First-principles data

According to r²SCAN, Y3Sc2Al3O12 (Ia-3d) has a K0 of 171 GPa.

According to r²SCAN, Zn2Y2O5 (R-3m) has an atomic volume of 13.8 A^3/atom.

According to r²SCAN, NbHfLaO5 (Pbam) has a theoretical density of 7.43 g/cm3, a ΔE vs. competing phases of 155 meV atom⁻¹ and a cohesive energy per atom of 7.20 eV/atom.

According to r²SCAN, TiSiTe3 (P-1) has a theoretical density of 5.06 g/cm3, a ΔE vs. competing phases of 31 meV atom⁻¹ and a cohesive energy per atom of 3.74 eV/atom.

According to r²SCAN, CaNaP (P-62m) has a ΔHf of -0.97 eV/atom.

At the r²SCAN+U+rVV10 level, NbMnP2O6 (P-1) shows a ΔHf of -2.30 eV/atom.

According to the RPA on the volume (on r²SCAN's orbitals), Ga3ZnU2 (P63/mmc) has a RPA equilibrium volume of 17.92 A^3/atom.

At the r²SCAN level, RuSr2IO6 (R-3) shows a theoretical density of 5.29 g/cm3, a ΔE vs. competing phases of 51 meV atom⁻¹ and a cohesive energy per atom of 4.65 eV/atom.